| Formula | Space group | Functional | Energy of mixing from CaSnO3 and MgSnO3 in the R-3 structure [meV/atom] |
|---|---|---|---|
| CaMgSn2O6 | R3 | HSE06 | 16.24 |